With one-shot HSE06 on r²SCAN+rVV10 orbitals and geometries, we obtain for a vacuum-separated Hf0.5Zr0.5O2 (112) slab containing 8 cation planes and constructed from the tetragonal structure (space group P42/nmc) (indices based on a 3.6 × 3.6 × 5.2 Å unit cell, layered Hf/Zr ordering, 4 adsorbed H2O per face, 37 Å² surface cell) (remark: not checked against measurements; it may have no barrier to the lower form; sensitive to the arrangement of H; only metastable; the k-mesh can miss a band edge) a χ (bulk CBM, two-surface average) of 1.00 eV.

With r²SCAN+rVV10, we obtain for a free-standing (111) slab of polar orthorhombic (Pca21) ZrO2 with 10 cation layers (polar along c, F⁻ addition (positive face) paired with O-to-F exchange (negative face), 1 of each per cell, in-plane area 46 Å²) (remark: not checked against measurements; the k-mesh can miss a band edge) a bulk-referenced electron affinity (positive polarization face) of 3.09 eV and a bulk-based EA of the negatively polarized surface of 2.67 eV.

With r²SCAN+rVV10, we obtain for a free-standing (111) slab of monoclinic (P21/c) HfO2 with 5 cation layers (after in-plane lattice relaxation, areas referred to the as-cut slab, bare surfaces) (remark: not checked against measurements; the k-mesh can miss a band edge) a χ (bulk CBM, two-surface average) of 2.79 eV.